We ran r2SCAN+rVV10 on rescaled r2SCAN geometries on B_i in dipalladium silicide (No. 189) (preferred site, B from B2H6 with H2 evolution) (remark: not checked against measurements) and found that its dissolution energy neglecting zero-point vibrations is 1.03 eV and its solution energy including r2SCAN zero-point energy is 0.68 eV.

When Y on Si's site in RuSi (Pm-3m) (rich limits set by the pure elements or spontaneous vacancies, ignoring other compounds) is calculated with r²SCAN (remark: not checked against measurements), the solution energy of Y under Ru-rich conditions, relative to bulk Y is 0.58 eV and the solution energy of Y under Si-rich conditions, relative to bulk Y is 0.85 eV.

When one Cl2 molecule in amorphous carbon-doped silicon oxide (SiCOH) with a methyl/Si molar ratio of unity (represented by Si22C22O33H66) (lowest-energy site in one cell, centered 2.24 Å from the nearest atom of the pristine glass, shortest contact Cl–O 2.68 Å) is calculated with r2SCAN on r2SCAN+rVV10 geometries (remark: not checked against measurements; the glass is a bond-switching model; for the intact gas, which may also react with the glass), the ΔE_sol (free gas → dissolved state, negative if exothermic) is 0.02 eV.

We ran r²SCAN on Ru on N's site in Ta5N6 (P63/mcm) (remark: not checked against measurements; the ideal crystal is unstable in this method) and found that its defect formation energy of dissolved Ru, chemical potentials set by bulk Ru and N2 is 4.27 eV.

We ran r²SCAN on an extra W atom in hydrogenated amorphous carbon (a-C:H) with 36% H (charge +2, Fermi level at mid-gap, mean over cells' lowest sites) (remark: not checked against measurements; the glass is a bond-switching model; an electronic state is unsure; the glass settled further in some cells) and found that its solution energy relative to bulk W is 6.44 eV and its solution energy with a gas-phase W atom as reference is -1.48 eV.

We ran PBEsol on rescaled r2SCAN geometries on S trapped at a vacancy of Ti in Ti5Si3 (P63/mcm) (the lowest of the inequivalent Ti sites, S next to 5 Ti, including the vacancy's formation, S taken from H2S with release of H2, removed Ti referred to the pure element) (remark: not checked against measurements; a site further from the vacancy may bind it more) and found that its dissolution energy neglecting zero-point vibrations is 0.39 eV and its solution energy including r2SCAN zero-point energy is 0.32 eV.

We ran r²SCAN on Pt_Al in IrAl (No. 221) (remark: not checked against measurements; the ideal crystal is unstable in this method; may not be converged with the cell's size) and found that its heat of solution of platinum (references: bulk Pt and bulk Al) is 2.86 eV.

When Ga_Si in moly disilicide (No. 139) (chemical-potential range limited by precipitation of the pure elements or by vacancies forming spontaneously, without other compounds as competing phases) is calculated with PBEsol on r2SCAN geometries (remark: not checked against measurements; may not be converged with the cell's size), the solution energy of Ga under Mo-rich conditions, relative to bulk Ga is -0.29 eV and the solution energy of Ga under Si-rich conditions, relative to bulk Ga is 0.61 eV.